DFT results

With LDA, we obtain for Na2In2AsP (P-1) (remark: doubtful: it includes the strain energy of another functional's geometry) a ΔE_mix vs. C2/m NaInP and C2/m NaInAs of 0.660 meV/atom.